Simulation summary

Cr3Au5 (Cmmm), +3% biaxial strain in the (001) plane by PET-OMat-S (machine-learned potential) (remark: not the ground state) -> volume 18 Å³ per atom